crystal	symmetry	case	theory	remark	mean free path below which phonons carry 50% of the heat [nm]
ZnInGaO4	R3m	Sb on In's site, ordered model, charge +2, no free-carrier scattering, 1e20 defects/cm³, 300 K, relaxation-time approximation	HSE06 (partly with r2SCAN force constants) + T-matrix and Boltzmann transport	the same calculation in r2SCAN missed its lab check on dopants that give free carriers; the defect's scattering is probably a little low; the real, disordered material conducts heat much less well	170